| formula | symmetry | functional | density of states within about 0.4 eV of the Fermi level [states/eV per atom] |
|---|---|---|---|
| RuMnV6 | Amm2, no. 38 | r2SCAN | 0.862 |